{"compound": "RbKBi2O4", "space_group": "C2", "system": "(100) surface, 13.1 Å film", "method": "GGA-PBEsol", "electron affinity χ [eV]": 3.06}
{"compound": "CdGeO3 perovskite", "space_group": "Pnma, no. 62", "system": "(100) surface plane, 10.6 Å slab", "method": "r2SCAN+D3(BJ)-ATM", "electron affinity χ [eV]": 4.54}
{"compound": "Rb2PbO3", "space_group": "Pnma, no. 62", "system": "(110) surface plane, 7.9 Å slab", "method": "SCAN", "electron affinity χ [eV]": 2.35}
{"compound": "CsPO2H2", "space_group": "Pnma, no. 62", "system": "(100) surface plane, 12.7 Å slab", "method": "r²SCAN", "electron affinity χ [eV]": 0.34}